Compound & Symmetry & Case & Functional & Result \\
\hline
monoclinic silver gallium disulfide (AgGaS$_2$) & P2$_1$/c & (100) slab & DFT (r2SCAN) & ionization energy 5.18 eV \\
orthorhombic ScSb$_3$S$_6$ & Pnma & - & r2SCAN+rVV10 & volume 23.6 Å³/atom \\